Simulation summary

compound; symmetry; system; theory; result
Ca₂EuPb₃Sn; C2/c; -; r2SCAN meta-GGA; "density of states within about 0.4 eV of the Fermi level 0.768 states/eV per atom; spin polarisation near the Fermi level 44.80 %; largest spin moment on one atom 6.998 μB; energy of mixing from EuCa2Sn4 and EuCa2Pb4 in the Immm structure 1.700 meV/atom"
MoNbSe₈Ta₂; P6̄m2; -; optB88-vdW; density of states within about 0.4 eV of the Fermi level 0.545 states/eV per atom
FI₂La; -; Bi at the La position in a sheet, 1 out of 9; HSE06 hybrid DFT; "computed widest gap near the Fermi level 3.803 eV; computed gap between filled and empty levels 3.803 eV"
Mo₂S₆Se₄W₃; Cm; atomically thin sheet, 2 layers thick; r2SCAN+D3(BJ); hole mass (harmonic mean over directions) 1.099 m_e